Computed values

Ge on Ga's site next to interstitial H in wurtzite GaN in P63mc (net spin 1 μB at charge +1 and 0 μB at charge 0, in a metastable form at charge 0) was studied in HSE06 + one-dimensional multiphonon theory (remark: one charge is never the lowest (negative U); the pair isn't bound at some charges; near or past the s-wave limit, so it only shows fast capture; such values missed their lab check badly, and real capture can be far faster), where its direct non-radiative multiphonon capture cross-section for electrons at 300 K, defect initially in charge state +1 equals 9.2e-13 cm², its direct non-radiative multiphonon capture cross-section for electrons at 150 K, defect initially in charge state +1 equals 2.1e-12 cm², its direct non-radiative multiphonon capture cross-section for electrons at 450 K, defect initially in charge state +1 equals 5.4e-13 cm², its electron capture coefficient Cn at 300 K by direct multiphonon capture, initial charge state +1 equals 2.4e-05 cm³/s and its local Arrhenius activation energy of the electron-capture cross-section σn at about 300 K, trap charge +1 before capture equals -0.03 eV. Within DD-r²SCAN + one-dimensional multiphonon theory with HSE06 coupling, substitutional B on the Hf site in monoclinic HfO2 in P2_1/c (net magnetization 2 μB (q = +1), 1 μB (q = 0)) (remark: it has rearranged away from the named sites; the same atoms are lower as another defect; the host also self-traps holes; from an extrapolated curve; near or past the s-wave limit, so it only shows fast capture; such values missed their lab check badly, and real capture can be far faster) is found to have a hole trapping cross-section at 300 K, direct multiphonon mechanism, trap charge 0 before capture of 1.4e-14 cm². The Au-H pair (Au(Si)–H(i)) in Si (net magnetization 1 μB (q = -1), 0 μB (q = -2)) was studied in DD-r²SCAN + one-dimensional multiphonon theory with HSE06 coupling (remark: such values missed their lab check badly, and real capture can be far faster), where its direct non-radiative multiphonon capture cross-section for electrons at 300 K, defect initially in charge state -1 equals 2.4e-17 cm². An O vacancy in α-quartz SiO2 (M_tot = 1 μ_B at q = +1, M_tot = 0 μ_B at q = 0, metastable state at q = +1) was studied in r²SCAN + one-dimensional multiphonon theory with HSE06 coupling (remark: one charge is never the lowest (negative U); from an extrapolated curve; such values missed their lab check badly, and real capture can be far faster), where its hole trapping cross-section at 300 K, direct multiphonon mechanism, trap charge 0 before capture equals 4.8e-17 cm². Substitutional Te on the O site in β-Ga2O3 (oxygen site having 3 gallium neighbours, mean distance 1.91 Å, excess of spin-up over spin-down worth 0 μB at charge +2 and 1 μB at charge +1) was studied in r²SCAN + one-dimensional multiphonon theory with HSE06 coupling (remark: a lower electronic state was found; one charge is never the lowest (negative U); from an extrapolated curve; other routes probably dominate; such values missed their lab check badly, and real capture can be far faster), where its direct non-radiative multiphonon capture cross-section for electrons at 300 K, defect initially in charge state +2 equals 3e-15 cm². Within r²SCAN + one-dimensional multiphonon theory with HSE06 coupling, the O-Zn pair (O(P)–Zn(Ga)) in GaP (net magnetization 1 μB (q = -1), 0 μB (q = -2)) (remark: one charge is never the lowest (negative U); the pair isn't bound at some charges; one vibration describes it poorly; depends on where the coupling is taken; such values missed their lab check badly, and real capture can be far faster) is found to have a direct non-radiative multiphonon capture cross-section for electrons at 300 K, defect initially in charge state -1 of 8.7e-17 cm². B on Si's site next to interstitial H in β-Si3N4 in P63/m (net spin 1 μB at charge -1 and 0 μB at charge -2, in a metastable form at charge -2) was studied in DD-r²SCAN + one-dimensional multiphonon theory with HSE06 coupling (remark: one charge is never the lowest (negative U); it has rearranged away from the named sites; the pair isn't bound at some charges; one vibration describes it poorly; from an extrapolated curve; other routes probably dominate; depends on where the coupling is taken; such values missed their lab check badly, and real capture can be far faster), where its hole trapping cross-section at 300 K, direct multiphonon mechanism, trap charge -2 before capture equals 1.2e-17 cm². Substitutional Pt on the Si site in 4H-SiC (at the h site of Si, total magnetic moment 0 μ_B for q = +2 and 1 μ_B for q = +1) was studied in r²SCAN + one-dimensional multiphonon theory with HSE06 coupling (remark: such values missed their lab check badly, and real capture can be far faster), where its hole trapping cross-section at 300 K, direct multiphonon mechanism, trap charge +1 before capture equals 4.9e-19 cm². Substitutional Mo on the Zr site in monoclinic ZrO2 (net magnetization 0 μB (q = +2), 1 μB (q = +1)) was studied in HSE06 + one-dimensional multiphonon theory (remark: other routes probably dominate; such values missed their lab check badly, and real capture can be far faster), where its direct non-radiative multiphonon capture cross-section for electrons at 300 K, defect initially in charge state +2 equals 1.2e-23 cm², its direct non-radiative multiphonon capture cross-section for electrons at 150 K, defect initially in charge state +2 equals 2.3e-24 cm², its direct non-radiative multiphonon capture cross-section for electrons at 450 K, defect initially in charge state +2 equals 1.3e-22 cm², its electron capture coefficient Cn at 300 K by direct multiphonon capture, initial charge state +2 equals 7.9e-17 cm³/s and its local Arrhenius activation energy of the electron-capture cross-section σn at about 300 K, trap charge +2 before capture equals 0.12 eV. Within r²SCAN + one-dimensional multiphonon theory with HSE06 coupling, C in an interstitial position in α-Al2O3 in R-3c (net magnetization 1 μB (q = +3), 0 μB (q = +2)) (remark: the same atoms are lower as another defect; other routes probably dominate; such values missed their lab check badly, and real capture can be far faster) is found to have a direct non-radiative multiphonon capture cross-section for electrons at 300 K, defect initially in charge state +3 of 3.4e-24 cm². Substitutional Ga on the P site in InP (net magnetization 2 μB (q = 0), 1 μB (q = -1)) was studied in DD-r²SCAN + one-dimensional multiphonon theory with HSE06 coupling (remark: the spin is unsure; the carrier changes its orbital on the way; from an extrapolated curve; other routes probably dominate; such values missed their lab check badly, and real capture can be far faster), where its hole trapping cross-section at 300 K, direct multiphonon mechanism, trap charge -1 before capture equals 6.9e-19 cm². Within r²SCAN + one-dimensional multiphonon theory with HSE06 coupling, the Sn-vacancy pair (Sn(Ga)–V(O)) in InGaZnO4 in P2/m (ordered-cation cell, O site, neighbours 2 Ga + 2 Zn, d_avg = 1.99 Å, M = 0 μB (q = +3), M = 1 μB (q = +2), metastable at q = +3) (remark: one charge is never the lowest (negative U); the pair isn't bound at some charges; one charge would lose its carrier to a band; the carrier changes its orbital on the way; from an extrapolated curve; near or past the s-wave limit, so it only shows fast capture; such values missed their lab check badly, and real capture can be far faster) is found to have a direct non-radiative multiphonon capture cross-section for electrons at 300 K, defect initially in charge state +3 of 9.3e-13 cm².